Crystal & Space group & System & Theory & Remark & Result \\
\hline
non-crystalline InGaZnO4 & - & O atom (bonded to 1 In, 1 Ga and 1 Zn; to 3 In, 1 Ga and 1 Zn without the defect; 2.39 Å from the defect) at an O vacancy (charge +2; the missing O was bonded to 2 In and 1 Zn; nearest metals Zn at 2.1 Å, In at 2.2 Å, In at 2.4 Å, Ga at 3.1 Å and Ga at 3.4 Å) & LAK on r2SCAN geometries & such values missed their lab check; a learned potential made the glass & ¹⁷O C_Q 2.87 MHz \\
gas-phase reaction InCl2(StBu) → InCl2(SH) + Me2C=CH2 & - & - & transition-state theory on CCSD(T)//PBE0-D3(BJ) & not checked against measurements & log10 of the high-pressure-limit rate constant in s⁻¹ at 200 °C -9.3; log10 of the high-pressure-limit rate constant in s⁻¹ at 300 °C -5.1; log10 of the high-pressure-limit rate constant in s⁻¹ at 400 °C -2.2 \\
clean (010)-oriented NiSi surface (Pnma convention, b shorter than a and c) & - & C atom (in C3H5O; bonded to O and C, and to Si and Ni of the surface) of reacted EtCOOH (split into C3H5O (on Ni and Si) and OH (on Si)), coverage = 0.89/nm2 & RPBE ΔSCF on r2SCAN+rVV10 geometries & not checked against measurements; the thin slab distorts; the surface is metastable, as it has a lower form; other products may be lower & shift in carbon 1s binding energy from that of C bonded to 2 O and C in propionic acid vapor, once the pre-adsorption surface work function is added -5.86 eV \\
O vacancy in the near-interface region of crystalline monoclinic HfO2(001) on amorphous SiO2 & - & at a depth of 0.6 Å in amorphous SiO2 from interface 2, with 1 Hf and 1 Si nearest neighbors & HISS & one site in one model; shallow levels aren't counted & stable charge state (EF at VBM of monoclinic HfO2) 2 e; lowest-formation-energy charge state for EF at the conduction band edge of m-HfO2 -1 e \\
clean Ge(001)-2×1, strained by −3.0% in its plane & - & reaction PH3(g) → PH2* + H* (dissociative adsorption) at the two atoms of one dimer (bare Ge and bare Ge), 2.41 nm² cell & transition-state theory on RPBE//r2SCAN+rVV10 & r2SCAN+rVV10 missed its lab check on barriers & log₁₀ of the rate of crossing the barrier from the gas, per free site, in s⁻¹, at p = 1 Torr and T = 300 °C -2.9; log₁₀ of the rate of crossing the barrier from the gas, per free site, in s⁻¹, at p = 1 Torr and T = 400 °C -2.1; log₁₀ of the rate of crossing the barrier from the gas, per free site, in s⁻¹, at p = 1 Torr and T = 500 °C -1.5; common logarithm of the rate constant in s⁻¹ for the adsorbed reactant to cross the barrier at 300 °C 4.9; common logarithm of the rate constant in s⁻¹ for the adsorbed reactant to cross the barrier at 400 °C 6.0; common logarithm of the rate constant in s⁻¹ for the adsorbed reactant to cross the barrier at 500 °C 6.8 \\
Al (aluminum) & Fm-3m & cleavage fracture along a (111) sheet of N_i defects, 1 N per 4 primitive in-plane unit cells (planar density 3.63 × 10¹⁴ cm⁻²), electrically neutral cell, cleaved between layers initially 2.30 Å apart, N on the relaxed fracture surface & r2SCAN & - & electron work function (of the face with N) 4.64 eV \\
SiHN(C(CH3)(NCH3))(CH3)* → Me-amd* + SiH* on the Cu(111) surface & - & Me-amd: N,N'-dimethylacetamidinate & optB88-vdW//rev-vdW-DF2 & not checked against measurements & ΔrE for separately adsorbed species 0.35 eV \\
hydroxylated m-HfO2(-111) with terminal and bridging OH coverages of 2.3 and 2.3 nm⁻² & - & surface Hf atom (bonded to 6 O, and to I of the adsorbate; 1.5 Å below the adsorbate-free surface's top heavy atom) beside reacted HI (split into I (on Hf) and H (on O)), coverage = 0.76/nm2 & r2SCAN ΔSCF on r2SCAN+rVV10 geometries & its lab check passed, but had no case like this; other products may be lower; less sure for a transition metal in a compound & Hf 4f7/2 relative binding energy (substrate line set to zero) 0.02 eV; initial-state contribution to the Hf 4f7/2 core-level shift relative to the substrate peak 0.08 eV; final-state (screening) contribution to the Hf 4f7/2 binding energy shift from the substrate line -0.06 eV \\
monoclinic ZrO2 & P21/c & N on O's site next to a vacancy of O, in its lowest form at each charge & DD-r2SCAN & not checked against measurements & V_rel (q = -1, EF = VBM) 2.2 Å^3; trace of the relaxation volume tensor for q = -1, EF at the CBM 1.9 Å^3; gradient of formation energy against tensile biaxial strain, (001) plane, charge -1, p-type limit (EF at VBM) -61 meV/%; dE_f/dε (uniaxial stress ∥ [100], tensile ε > 0, q = -1, EF = E_VBM) -62 meV/% \\
CuCl2(001) & - & ligand transfer Cl* + H(Me2amd) → Me2amd* + HCl (Me2amd = N,N'-dimethylacetamidinate), which hands Me2amd to a top Cu atom (originally bonded to 4 Cl), lateral cell area of 1.67 nm² & r2SCAN+rVV10 & a lower magnetic state may exist; a surface atom is also pulled from its site; its electronic state is in doubt; the product has a lower form & ZPE(separated products) − ZPE(separated reactants) -0.18 eV \\
the aqueous cleavage of the Si-C bond of Si(OH)3-CH2CH2SiH3 (a cluster model of SiC or SiCO) by water & - & 3 further explicit waters, in pure water, direct path with no adduct & LC-ωPBE-D3(BJ)/SMD//B3LYP-D4 & this method missed its lab check; the change with temperature is unreliable & log10(k_Eyring/s⁻¹) per bond at 80 °C in pure water -18.6; log10(k_Eyring/s⁻¹) per bond at 160 °C in pure water -14.5 \\
La3Sn4 & Cmcm & r²SCAN geometry, a < b < c setting & PBEsol & - & G/A (ballistic) across (001) 0.231 ×10¹⁵ S/m²; G/A (ballistic) across (100) 0.215 ×10¹⁵ S/m²; G/A (ballistic) across (010) 0.164 ×10¹⁵ S/m²; G/A (ballistic) across (110) 0.213 ×10¹⁵ S/m²; G/A (ballistic) across (101) 0.219 ×10¹⁵ S/m²; G/A (ballistic) across (011) 0.186 ×10¹⁵ S/m² \\
methylated amorphous SiO2 with 2.8 Si-CH3/nm² and 1.4 OH/nm² (model of SiOCH) & - & reaction C-H* + RuO4 → C-(RuO4·H)* at a full inhibitor layer of HCOOH (bound by HCOOH + OH* → CHO2* + H2O; 1.4 per nm²), less one molecule per cell,, A = 1.45 nm², P = 10 Pa & transition-state theory on r2SCAN+rVV10 & not checked against measurements; one patch of a glass that a learned potential made; the product can fall back, so it assumes a further step that takes 1 s; the slab may have a lower form; with estimated vibrations & base-10 logarithm of the per-site net rate in s⁻¹ at 150 °C, assuming no competing reactions -8.9; base-10 logarithm of the per-site net rate in s⁻¹ at 250 °C, assuming no competing reactions -7.2; base-10 logarithm of the per-site net rate in s⁻¹ at 350 °C, assuming no competing reactions -6.7 \\
silicon-I & - & manganese interstitial, N↑ − N↓ equivalent to 4 μB at q = +1 and 3 μB at q = 0 & HSE06 & such values missed their lab check & E_rel (q = +1, from the q = 0 geometry) 0.07 eV; SHR in charge state +1, from the geometry of charge state 0 3.0; effective phonon energy at charge +1, +1/0 configuration coordinate 24 meV; E_rel (q = 0, from the q = +1 geometry) 0.07 eV; SHR in charge state 0, from the geometry of charge state +1 2.8; effective phonon energy at charge 0, +1/0 configuration coordinate 23 meV \\
BHF adsorbed on Rh(111) & - & - & r2SCAN+rVV10//rev-vdW-DF2 & the same calculation in rev-vdW-DF2 missed its lab check; some starts fell apart, so it may be short-lived; the slab's lower magnetic state isn't used & E_f [BH3(g)/HF(g)/H2(g) reference] -2.36 eV \\
gas-phase reaction AsMe2(SH) → AsMe2 + SH & - & - & PBE0-D3(BJ) & - & As-S internuclear distance to the outgoing ligand in the undissociated reactant 2.252 Å; Σ(Wiberg-Mayer bond orders) to the leaving ligand 0.96; relaxed bond force constant k_relaxed for the bond that dissociates 197 N/m; Bader charge of the leaving ligand in the reactant -0.36 e; electronic bond dissociation energy without fragment relaxation 283 kJ mol⁻¹ \\
CH2NH* dissociation into CH2* and NH* on the Al/Ni-terminated NiAl(110) surface & - & - & optB88-vdW//rev-vdW-DF2 & not checked against measurements & ΔrE for separately adsorbed species -0.05 eV \\
the gas-phase dissociative electron attachment e⁻ + CoCp(NH3) → Co(NH3) + Cp⁻ & - & - & r2SCAN-D4//ωB97X-D3(BJ) & not checked against measurements; a ground state's spin is unsure & thermochemical threshold at 0 K 1.84 eV \\
amorphous gallium zinc oxide with an atomic Ga:Zn ratio of 5:1 & - & H atom (neighbours Ga at 1.58 Å (which has 3 O), Ga at 2.06 Å (5 O); nearest O at 2.42 and 2.62 Å) at an O vacancy holding one H (charge +1; as H on metal; the missing O was bonded to 3 Ga; nearest metals Ga at 1.8 Å, Ga at 2.0 Å, Ga at 2.0 Å, Zn at 3.2 Å and Ga at 3.4 Å) & r2SCAN & such values missed their lab check, which had only other elements; a learned potential made the glass; includes a lasting rearrangement of the glass & ²H NMR quadrupolar coupling parameter C_Q 0.079 MHz; electric field gradient asymmetry parameter 0.24 \\
bare Ru(0001) versus methylated amorphous SiO2 (SiOCH model) with 2.8 Si-CH3 per nm² and 1.4 OH per nm² & - & initial uptake of dicarbonyl(cyclopentadienyl)cobalt after the inhibitor aniline (100 Pa; a layer with a one-molecule gap in each cell wherever it stays), p_precursor = 10 Pa & transition-state theory on r2SCAN+rVV10 (no better than guessing on published processes) & this method missed its lab check on sticking probabilities; first steps on ideal surfaces, not a film's selectivity; one patch of a glass that a learned potential made; the slab may have a lower form; this approach missed its lab check on selectivity; uptake on Ru(0001) may be too high; uptake on SiOCH is rough & orders of magnitude by which uptake on Ru(0001) is faster than on SiOCH at 150 °C 19.4; orders of magnitude by which uptake on Ru(0001) is faster than on SiOCH at 250 °C 15.9; orders of magnitude by which uptake on Ru(0001) is faster than on SiOCH at 350 °C 13.9 \\
N2* → 2 N* on the Si-terminated (112) surface of tetragonal MoSi2 with 9.7 preadsorbed N atoms per nm² & - & simulation cell of 1.24 nm² in the surface plane & harmonic transition-state theory on RPBE//rev-vdW-DF2 & the surface itself rearranges; the layer rearranges into a lower form than its reference; the layer has a lower arrangement that the search missed; may include a further rebuilding of the surface & common logarithm of the rate constant of the back reaction in s⁻¹ per site, at 300 °C and unit coverages -2.9 \\
Mo & Im-3m & free-standing 1.1 nm thick (100) film, 7 atomic layers, with 10.1 N atoms/nm² adsorbed in an ordered layer on the top face, 300 K, current along [001] & r2SCAN & not checked against measurements; magnetic here, unlike the bulk, perhaps spuriously; another spin state competes; for the clean film: functionals differ widely on its moments & ballistic conductance normalised by that of the bare film for the same transport direction 0.931 \\
perovskite SrTiO3:Mg,Ta (1 Mg_Ti + 2 Ta_Ti per 8 f.u.) & - & minimum-energy configuration among those examined, symmetry P1, at zero applied stress & HSE06 on r2SCAN+rVV10 geometries & not checked against measurements; its symmetry isn't settled & theoretical band-gap energy 3.56 eV \\
silicon-doped wurtzite AlN (12.5% of the cation sites) with 4.17% compensating cation vacancies & - & stress-free, one Al40Si6N48 SQS, most favourable unconstrained ferroelectric reversal path identified in a cell of 48 f.u. & PBEsol & not checked against measurements & ferroelectric switching energy barrier 80.0 meV per formula unit \\